First-principles data

crystal, space group, method, result
ThPtAl4, Cmcm, r2SCAN, energy of formation -0.75 eV per atom
Ce₃GaC, No. 221, r2SCAN, volume 24.3 Å³ per atom
La₂O₂Te (lanthanum oxytelluride), No. 139, "derived from HSE06, and from the study of doping limits (r²SCAN, against HSE06's band edges)", span between the two doping limits 3.80 eV
AgMgGaTe₃, No. 122, r2SCAN, shear modulus 16 GPa; Young's modulus 42 GPa